Calculations on an ordinary In-O bond in the near-interface region of a-SiO2 on a-InGaZnO4, model 2 (0.4 Å into the amorphous SiO2 from interface 1, total charge 0, reaction: In-O + NH3 → In-NH2 + H-O) with RPBE (remark: one path at one site in one model; the bonds that change differ from those named; may include a change elsewhere in the stack; not checked against measurements) yield an initial-state energy relative to the isolated neutral site and gas-phase NH3 of 0.43 eV, a saddle-point energy relative to the neutral site and NH3 at infinite separation of 3.36 eV and a final-state energy, E_FS, with the bare neutral site and NH3 in the gas phase as the energy zero of 2.91 eV.